monoclinic ZrCu2K2S4 in C2/m, No. 12; r²SCANh; computed smallest direct gap 0.72 eV; computed electronic band gap Eg with SOC included 0.72 eV; density 3.78 g/cc; decomposition energy ΔEd (compound minus competing phases) -10 meV/atom
cubic AgSe2 (201) in Pa-3, No. 205; r2SCAN; surface formation energy 0.37 J/m²
tetragonal Al4FeMn in P4/mmm, No. 123; r2SCAN; incompressibility 116 GPa
hexagonal Hf2SiC in P63/mmc, No. 194, no spin; r2SCAN; cell volume per atom 15.4 Å³/atom
La2MgGeO6 in R-3, (11-20) surface; r²SCAN+rVV10; E_vac − E_CBM (semilocal DFT) 1.89 eV; semilocal IP 6.74 eV
tetragonal GaZn2AgS4 in I-42m, No. 121; HSE06+D3; cell volume per atom 20.0 Å³/atom
tetragonal HgRu2Y3 in P4/mmm, No. 123; r2SCAN; density 8.60 g/cc; decomposition energy ΔEd (compound minus competing phases) -2 meV/atom; cohesive energy 4.68 eV atom⁻¹; DOS at EF 0.58 per eV per atom
Mg2SnSiAs4 in I-4; HSE06 with spin-orbit coupling where it matters, averaged at 300 K, over all directions; HSE06 mean hole effective mass mh* 0.59 m_0